Q: What does PW91 give for a neutral Sc-site vacancy (site 2 of 2) in YScInN₃ [P3m1] (36-atom host supercell) (remark: doubtful: the moment doesn't fit the electron count, so bands are partly filled on this k-mesh)?
A: The net spin magnetic moment per cell is 2.225 μ_B and the largest local magnetic moment (spin contribution) is 0.290 μ_B.

Task: estimate the PBE result for a neutral N-site vacancy in spinel Sn₃N₄ [Fd3̄m] (28-atom host supercell).
Answer: theoretical width of the largest electronic gap close to EF 0.277 eV and theoretical highest occupied to lowest unoccupied eigenvalue gap 0.000 eV
In the lab, undoped Sn3N4 (γ, spinel, Fd-3m) shows a band gap of 1.55 eV.

Task: estimate the HSE06@PBE result for the (110) surface of fluorite SrF2 [Fm-3m] (8.0 Å film).
Answer: theoretical E_gap 7.56 eV

Task: estimate the PET-OMat-S (machine-learned potential) result for Cd2AsCl [R3m].
Answer: elastic stiffness coefficient c44 4.71 GPa, Poisson's ratio (Hill) 0.353, speed of sound (longitudinal, polycrystalline) 2.790 km/s, shear sound speed (polycrystalline) 1.331 km/s and elastic Debye temperature θD 141.5 K

Task: estimate the HSE06 result for a (111) film of CaF2 (about 9 Å thick).
Answer: electron affinity (EA) 1.05 eV

Q: What does PBEsol give for a (112̄0)-oriented ordered ZnS₀.₅Se₀.₅ surface [R3m] (thickness t = 5.8 Å)?
A: The E_vac − E_VBM is 5.82 eV.

Task: estimate the rSCAN result for ordered Hg₀.₅Zn₀.₅Se [R3m].
Answer: theoretical width of the largest electronic gap close to EF 0.202 eV and theoretical highest occupied to lowest unoccupied eigenvalue gap 0.202 eV

Task: estimate the PBE+D3 result for a neutral Al-site vacancy (site 3 of 5) in ordered AlP₀.₈As₀.₂ [R3m] (70-atom supercell, referenced to the pure elements) (remark: doubtful: it includes the strain energy of another functional's geometry).
Answer: energy of formation 5.21 eV

Task: estimate the PBE result for Zn incorporated on the Li sublattice in alpha-Li₂O (substitution level 1/16).
Answer: energy of substitution 3.82 eV

Task: estimate the WC result for a neutral N interstitial in TaW [Cmmm] (32-atom cell, W-rich) (remark: doubtful: it includes the strain energy of another functional's geometry).
Answer: energy of formation -1.84 eV

Q: What does r2SCAN give for Si₂GeN₄ [P2₁/m]?
A: The unit-cell edge length a is 7.726 Å, the unit-cell parameter b is 2.961 Å and the c-axis lattice parameter is 7.762 Å.

Task: estimate the PBE result for W substituting for In (site 2 of 2) in ScIn2GaO6 [R3] (1 in 8).
Answer: net spin magnetic moment per cell 2.927 μ_B

Task: estimate the r2SCAN result for the (110) surface of Pb2SSe [P4/mmm] (12.2 Å film).
Answer: E_vac − E_VBM 4.66 eV

Task: estimate the r2SCAN result for Li₃In₂CoO₆ [C2/m].
Answer: enthalpy of formation -1.84 eV per atom

Q: What does PBE give for the (110) surface of MnZnPd2 [Pmmm] (9.0 Å film)?
A: The surface energy per unit area is 1.23 J/m^2.

Task: estimate the LDA result for Bi incorporated on the Ge sublattice in Si₂CGe [P4̄m2] (dopant: Bi, 25%).
Answer: D(E) averaged from about 0.4 eV below to about 0.4 eV above EF 0.222 states/eV per atom

Q: What does r2SCAN give for Hf substituting for Ta in theta-TaN [P-6m2] (1 in 18) (remark: doubtful)?
A: The D(E) averaged from about 0.4 eV below to about 0.4 eV above EF is 0.124 states/eV per atom.

Q: What does PW91 give for Sn incorporated on the In sublattice in InGaS₃ [R32] (substitution level 1/6)?
A: The theoretical highest occupied to lowest unoccupied eigenvalue gap is 0.000 eV.

Q: What does PBEsol give for a (111) film of Ag3In (about 10 Å thick, with Cd for the outermost Ag)?
A: The theoretical E_gap is 0.00 eV.

Q: What does PBE give for Cs5AgS3 [P-62m]?
A: The enthalpy of formation is -0.83 eV per atom.

Q: What does PET-MAD-S 1.6 (machine-learned potential) give for a (112̄0)-oriented ordered HgS₀.₅Te₀.₅ surface [R3m] (thickness t = 6.5 Å)?
A: The surface energy per unit area is 0.18 J/m^2.

Q: What does PBE give for CdZn2TeSe2 [P3m1]?
A: The enthalpy of formation is -0.58 eV per atom.

Task: estimate the PBE result for a (112̄0)-oriented HfVN₂ surface [P6̄m2] (thickness t = 4.5 Å).
Answer: vacuum work function 3.54 eV

Task: estimate the optB88-vdW result for a neutral Ti-on-Ta antisite in TaTiSe4 [P-6m2] (24-atom cell).
Answer: D(E) averaged from about 0.4 eV below to about 0.4 eV above EF 0.555 states/eV per atom

Q: What does PET-MAD-S 1.6 (machine-learned potential) give for Si incorporated on the In sublattice (site 2 of 2) in ordered In₀.₅Ga₀.₂₅Al₀.₂₅N [I4̄] (substitution level 1/8)?
A: The energy of substitution is -2.11 eV.

Q: What does PBE give for a (010)-oriented YSc₄N₅ surface [Immm] (thickness t = 9.2 Å)?
A: The average nearest-neighbor distance is 2.220 Å, the height difference between the highest and lowest nuclei in the film is 7.131 Å and the minimum atomic pair distance r_min is 2.172 Å.

Task: estimate the PBE result for a (100)-oriented Ga₂AlP₃ surface [Imm2] (thickness t = 3.9 Å).
Answer: electron affinity (EA) 3.60 eV

Task: estimate the RPBE result for a (111)-oriented L12 Co₃Al surface (thickness t = 4.1 Å).
Answer: theoretical E_gap 0.00 eV

Task: estimate the PBE0 result for ScInN2 [P4/mmm].
Answer: theoretical E_gap 2.35 eV

Q: What does PBE give for S incorporated on the N sublattice in TaNbVN₃ [P6̄] (dopant: S, 16.7%)?
A: The D(E) averaged from about 0.4 eV below to about 0.4 eV above EF is 0.401 states/eV per atom.

Q: What does PBE give for B substituting for N (next to 3 Hf and 3 Zr) in Hf2Zr2CN3 [R-3m] (1 in 12)?
A: The unit-cell edge length a is 3.266 Å, the c-axis lattice parameter is 31.97 Å, the mean dopant-site bond length (CN = 6) is 2.321 Å and the per-atom volume change ΔV/V0 is 1.175 %.

Task: estimate the PBEsol result for NiTi₂ [Fm3̄m].
Answer: unit-cell edge length a 5.765 Å